Calculated properties

## strontium magnesium telluride (SrMgTe₂) (space group R3̄m)
PBEsol results
electron effective mass: 0.36 electron masses

## molybdenum tungsten oxide (Mo₃WO₁₂) (space group Pm)
r²SCAN results
electron effective mass: 0.44 electron masses

## cesium mercury zirconium sulfide (Cs₂Hg₃Zr₂S₈) (space group P1̄)
r2SCAN+rVV10 results
electron effective mass: 0.60 electron masses

## indium niobium sulfide (In₃NbS₄) (space group I4̄3m)
MGGAC results
remark: doubtful
electron effective mass: 1.10 electron masses